Computed values

compound	symmetry	case	functional	remark	result
YCo2Zn	R3m, no. 160	-	PBEsol	without LO-TO splitting	highest phonon wavenumber at q = 0 (without LO–TO splitting) 248 cm⁻¹
barium zirconate	I4/mcm, no. 140	point defect C_O (6-fold site), doped with 4.17% carbon	LMBJ	-	total spin moment ms of the cell 2 Bohr magnetons; maximum local spin moment 0.739 Bohr magnetons
Hf2ZrS4Se2	Cm, no. 8	two-dimensional structure, 2-layer-thick film	LDA	-	calculated lowest direct bandgap 0.770 eV
(100)-oriented Zr2Ag3 surface	P4/nmm, no. 129	t_film = 7.0 Å	r2SCAN	-	vacuum work function 3.62 eV
Ca2HfZr3Ir4	C222	-	MS2	-	DOS within ~0.4 eV of EF 0.632 states/eV per atom
VMo4GeSi2	I4/mcm	(101) surface, 10.8 Å film	PET-OMat-S (machine-learned potential)	-	E_surf 2.03 J/m2
Ir2Rh3	P-1, no. 2	-	LDA	-	DOS within ~0.4 eV of EF 1.171 states/eV per atom
W5S7Se3	-	sheet	LDA	doubtful	CBM depth below vacuum 3.80 eV